According to r²SCAN ΔSCF, a Ga atom (with a share of the trapped electrons; neighbours O at 1.87, 1.88 and 1.92 Å; nearest metal Ga at 2.39 Å; 1.69 Å from the defect) at an O vacancy (charge 0; the missing O was bonded to 2 Ga and 1 Zn; nearest metals Ga at 1.7 Å, Ga at 1.7 Å, Zn at 2.8 Å, Ga at 3.2 Å and Ga at 3.3 Å) in amorphous In-Ga-Zn-O (In:Ga:Zn = 1:3:2) (remark: not checked against measurements; a learned potential made the glass) has a Ga 2p XPS binding energy shift vs. the mean over Ga atoms in the defect-free film of -0.17 eV.

At the DD-PBE0 on HSE06 geometries level, O on C's site next to a vacancy of C in C (Fd-3m) (charge +1, spin 1/2, about Cs symmetry) (remark: may be spin-contaminated) shows a combined contribution of all carbon atoms to the net spin magnetisation of 0.99 electrons and a combined contribution of all oxygen atoms to the net spin magnetisation of 0.01 electrons.

According to HSE06-D3(BJ)//r²SCAN+rVV10, the reaction O-H* + InMe2(dmp) → O-InMe(dmp)* + CH4 (first ligand exchange; dmp = 3-dimethylaminopropyl) on hydroxylated α-Al2O3(0001), with 15.3 bridging OH per nm² (1.37 nm² cell) (remark: r2SCAN+rVV10 missed its lab check on barriers) has a reaction barrier with respect to the adsorbed initial state of 1.10 eV, a relative energy of the TS (separated reactants = 0) of -0.13 eV, an Ea,rev (from adsorbed products) of 1.51 eV and an overall energy barrier including desorption (largest rise from any state to a subsequent one) of 1.10 eV.

According to DD-r²SCAN, tungsten at the indium position next to interstitial oxygen (W(In)–O(i)) in ZnGaInO4 (No. 10) (cation-ordered model, 6-fold O-coordinated In site, mean neighbour distance 2.19 Å, spin moment 1 μB at charge +2 and 0 μB at charge +1, higher-energy local minimum at charge +2) (remark: one charge is never the lowest (negative U); such values missed their lab check) has a Franck–Condon relaxation energy in charge state +2 after a vertical transition from charge state +1 of 1.42 eV, a Huang–Rhys S of the final charge state +2 after a vertical transition at the geometry of charge state +1 of 69, a ħΩ (charge +2, +2/+1 configuration coordinate) of 18 meV, a Franck–Condon relaxation energy in charge state +1 after a vertical transition from charge state +2 of 1.80 eV, a Huang–Rhys S of the final charge state +1 after a vertical transition at the geometry of charge state +2 of 72 and a ħΩ (charge +1, +2/+1 configuration coordinate) of 22 meV.

At the PBEsol level, the band of the bend of OH bonded to Si (mixed with the Si-O stretch of OH bonded to Si; motion of the slab's own bonds; the lower in wavenumber of 2 such; 4 modes per cell) at the reacting site before the step O-MoOCl3* + H2O → O-MoOCl2(OH)* + HCl (earlier: MoOCl4 binds at O-H and loses Cl as HCl) on α-cristobalite SiO2(101) surface with 4.9 single silanol groups per nm² (A_cell = 1.6 nm²) (remark: not checked against measurements; rough, from few k-points) shows an in-plane IR intensity per cell (x + y) of 490 km/mol.

According to ωB97M-V//ωB97X-D3(BJ), the pre-reactive complex for the protonolysis reaction Al(CH3)3 + PH3 → Al(CH3)2(PH2) + CH4 in the gas phase (in the singlet electronic state) (remark: not checked against measurements) has a H(298 K) − ΣH(free reactants, 298 K) of -37.8 kJ mol⁻¹.

According to LAK on r²SCAN geometries, an In atom (bonded to 6 O; 3.02 Å from the defect) at an O vacancy holding two H (charge +2; as one H on metal and a hydroxyl; the missing O was bonded to 3 In and 1 Ga; nearest metals Ga at 1.8 Å, In at 2.2 Å, In at 2.5 Å, In at 2.8 Å and In at 3.6 Å) in amorphous In-Ga-Zn-O (In:Ga:Zn = 10:1:1) (remark: such values missed their lab check, which had only other elements; a learned potential made the glass; includes a lasting rearrangement of the glass) has a nuclear quadrupole interaction constant C_Q(¹¹⁵In) of -160 MHz.

According to r2SCAN, polar Pca2₁ ZrO2 with cation-site fractions of 6.25% Zn and 6.25% Mo (stress-free, single Zr28Zn2Mo2O64 special quasirandom structure, collective polarization reversal through the nonpolar tetragonal intermediate) (remark: not checked against measurements; probably an upper bound; the tetragonal structure is distorted) has a ferroelectric switching barrier of 13.2 meV per formula unit.

At the HSE06 on r²SCAN geometries level, an ordered alloy formed by replacing 1 out of every 8 N atoms with O in AlN (No. 186) (wurtzite, Al8N7O cell, neutral, P1, pulled along [0001], remaining stresses relaxed) (remark: the cell distorts with no load, and only one orientation of that was followed; a metastable form, as the cell has a lower one with no load; on a coarse k-mesh that may miss the band edges) shows a band gap at the r2SCAN peak stress (highest occupied to lowest unoccupied level, zero if the solute adds carriers) of 0.00 eV.

According to RPBE on rescaled r²SCAN geometries, interstitial Cl in MoSi2 (I4/mmm) (under 1 bar each of HCl and H2, if no compound forms) (remark: not checked against measurements) has a log10 of the chlorine solubility (atoms per host atom) at 100 °C of -125.8, a log10 of the chlorine solubility (atoms per host atom) at 400 °C of -72.1 and a log10 of the chlorine solubility (atoms per host atom) at 800 °C of -47.0.

According to TASK on r²SCAN geometries, bulk BAs (F-43m) in which 1.56% of the boron sites are occupied by cadmium (impurity density 5.7×10²⁰ cm⁻³) (periodic neutral impurities, r2SCAN lattice of the undoped host, spin-orbit coupling neglected) (remark: not checked against measurements; its carriers are neither clearly free nor bound) has a band velocity relative to the undoped band's, corrected for the dopant array's band folding, valence band, at the level one hole per dopant would reach of 0.80, a retained spectral weight of the unfolded valence band at the energy corresponding to one hole per dopant of 55 %, a Cd orbital weight in the valence band at EF for one hole per dopant of 9.3 % and a percentage of valence-band character on the replaced atom in the pristine host at the Fermi energy set by one hole per dopant of 0.7 %.

At the r2SCAN level, the bound O–vacancy pair, with the vacancy on the N site, in AlTi2N (No. 194) (remark: not checked against measurements) shows a log₁₀ cv for 50% O trapping at 100 °C (cv in vacancies per host atom) of -33.8, a log₁₀ cv for 50% O trapping at 400 °C (cv in vacancies per host atom) of -19.0 and a log₁₀ cv for 50% O trapping at 800 °C (cv in vacancies per host atom) of -12.1.

At the HSE06 level, niobium at the tin position next to zinc at the tin position (Nb(Sn)–Zn(Sn)) in rutile SnO2 (No. 136) (lowest-energy configuration for each charge state) (remark: the supercell may bias an open shell's anisotropy; not checked against measurements) shows a lowest principal elastic dipole moment at charge 0 (positive sign: defect expands the lattice) of -5.6 eV, an intermediate principal elastic dipole component, charge 0 (sign convention: positive = expansive) of -2.6 eV and an elastic dipole tensor, max. principal value (q = 0, > 0 for expansion) of 8.0 eV.

According to optB88-vdW//rev-vdW-DF2, the reaction Ru(EtCp)(dmpd)* → Ru(dmpd)* + (EtCp)* on Ru(10-11) (dmpd: 2,4-dimethylpentadienyl) (remark: the same calculation in rev-vdW-DF2 missed its lab check; a lower path, on which other bonds change too, may exist; DFT didn't follow the whole path) has an activation barrier relative to the adsorbed reactant of 1.29 eV and an ETS relative to the gas-phase reactant of -0.46 eV.

According to r2SCAN, C on P's site next to Si on In's site in zinc-blende InP (F-43m) (charge 0) (remark: such values missed their lab check, which had only other elements; one k-point can split like atoms by about 0.3 eV) has an In 3d binding-energy shift from the defect-free crystal in the initial-state approximation (average of 3 atoms 2.8 Å from the defect center) of 0.08 eV, a P 2p binding-energy shift from the defect-free crystal in the initial-state approximation (average of 3 atoms 2.9 Å from the defect center) of 0.34 eV, an In 3d binding-energy shift from the defect-free crystal in the initial-state approximation (average of 4 atoms 4.3 Å from the defect center) of 0.07 eV, a P 2p binding-energy shift from the defect-free crystal in the initial-state approximation (average of 4 atoms 4.3 Å from the defect center) of -0.08 eV, an In 3d binding-energy shift from the defect-free crystal in the initial-state approximation (average of 3 atoms 5.1 Å from the defect center) of 0.21 eV and an In 3d binding-energy shift from the defect-free crystal in the initial-state approximation (average of 2 atoms 6.0 Å from the defect center) of -0.10 eV.

According to rev-vdW-DF2 on r²SCAN+rVV10 geometries, Sc adatom on free-standing 1L 1H-WS2 with a V_W + 3V_S defect complex of adjacent sites, cut from the upper face (remark: not checked against measurements; leaving the opening costs more) has a through-sheet diffusion barrier from above, starting at the landing site of 0.42 eV and a through-sheet diffusion barrier from below, starting at the landing site of 0.17 eV.

According to r²SCAN ΔSCF on r²SCAN+rVV10 geometries, a Cl atom (bonded to Ti, and to Hf of the surface) of intact adsorbed TiCl4 on amorphous HfO2 bearing 6.7 fluorine atoms per square nanometer (adsorbed at an areal density of 0.84/nm²) (remark: not checked against measurements; one small patch, and a learned potential made the glass; the surface is metastable, as it has a lower form; a bond of the surface opens) has a Cl 2p3/2 BE shift (reference: Cl attached to Ti in TiCl4 vapor) of -1.72 eV, an initial-state contribution to the Cl 2p3/2 core-level shift relative to Cl bonded to Ti in gas-phase TiCl4 of -0.46 eV and a final-state term of ΔBE(Cl 2p3/2) vs. gas-phase TiCl4 (reference Cl bonded to Ti) of -1.26 eV.

According to rev-vdW-DF2, cyclo[CCCH2CH2CHCHCH2CH2](ads) + O(ads) → cyclo[CCCH2CH2CCHCH2CH2](ads) + OH(ads) on Ir(100) (remark: this method missed its lab check) has a reaction barrier referenced to the separately adsorbed reactants of 1.07 eV.

At the r2SCAN level, F on N's site next to Sc on Ga's site in wurtzite GaN (P63mc) (charge +2, Cs symmetry) shows a F–Sc bond length at the defect of 2.089 Å and a total spin magnetic moment of 0 Bohr magnetons.

According to r2SCAN, an O atom (bonded to 2 In and 2 Zn; 3.18 Å from the defect) at an O vacancy holding one H (charge -1; as H on metal; the missing O was bonded to 1 In and 2 Zn; nearest metals Zn at 1.7 Å, In at 1.9 Å, Zn at 2.0 Å, Zn at 3.1 Å and Zn at 3.4 Å) in amorphous In-Zn mixed oxide with a molar In-to-Zn ratio of 1:1 (remark: not checked against measurements; a learned potential made the glass; it may ionize in a larger cell; metals trap two of the electrons, and in HSE06 such forms are almost never as stable as charge +1; without the cell's charged background, about 0.2 eV higher per unit of positive charge; with the core hole its sign may differ) has an O 1s binding energy shift in the initial-state approximation, relative to the O mean in the pristine film of -0.10 eV and an initial-state contribution to the O 1s binding energy shift, referenced to the same atom with no defect present of -0.02 eV.

According to r2SCAN, chlorine at the carbon position next to a silicon-on-carbon antisite (Cl(C)–Si(C)) in 4H-SiC (4H, q = +3, C site (4 × Si at 1.89 Å)) (remark: such values missed their lab check) has an initial-state C 1s core-level shift ΔEB with respect to the perfect crystal for the atom at 2.7 Å from the defect centre of 1.35 eV, an initial-state ΔEB(C 1s), defective minus perfect crystal, for a single atom 3.5 Å from the defect centre (lower signed value of 2 site types there) of 1.33 eV, an initial-state C 1s core-level binding energy shift relative to the pristine crystal for an atom 3.5 Å from the defect center (higher value of 2 inequivalent site types at that distance) of 1.40 eV, a mean C 1s BE shift vs. defect-free bulk in the initial-state approximation (2 atoms 4.1 Å from the defect centre, lower-valued of 2 groups at this distance) of 0.82 eV, an average initial-state C 1s core-level shift (CLS, binding-energy scale) from pristine bulk for 3 atoms in the shell 4.1 Å from the defect center, higher in value of the shell's 2 environments of 1.30 eV and an initial-state C 1s core-level shift ΔEB with respect to the perfect crystal for the atom at 4.6 Å from the defect centre of 1.24 eV.

According to r²SCAN molecular dynamics, the recoil ejection of SiO from the surface of Si0.5Ge0.5(100)-(2×1) with one H on each dimer atom, then O added at 13.1 per nm² (whole SiO group kicked away from the surface along its normal, ligands shared with neighbours included, 3 Si-O and 1 O-Si surface bonds, Si 4.83 Å below the topmost atom, 1.22 nm² slab cell at 0 K, single trajectory, 22.4 eV recoil) has a force on SiO at 224.56 fs (positive back toward the surface) of 0.03 eV/Å.

According to r²SCAN+rVV10, h-BN-like AlN with 6.25% Zr and 2.08% compensating vacancies on the cation sublattice, constrained to be planar (wz (0001) in-plane lattice, ε∥ = +1%, 1 SQS, Al44Zr3N48) has a volume/cation of 19.21 Å3, an axial ratio c/a of 1.379 and a mean of the two in-plane normal stresses (positive in tension) of -22.2 GPa.

At the LC-ωPBE-D3(BJ)/SMD//B3LYP-D4 level, the aqueous cleavage of the In-O bond of In(OH)2(H2O)-OGa(OH)2(H2O) (a cluster model of an oxide of In, Ga, Zn or Sn, such as IGZO or ITO) by oxalic acid (3 additional explicit H₂O, etchant at 1 mol L⁻¹, path starting with binding of the new group at the metal center) (remark: this method missed its lab check; the change with temperature is unreliable; the metal has fewer neighbors than in many solids, so may react far more easily than its film; the metal may hold too few waters; ωB97M-V's barriers on metals are below measured ones; forms with a further bridge, which can be much lower, were left out) shows a log₁₀(k_TST/s⁻¹) per bond (80 °C, [etchant] = 1 M) of 4.9.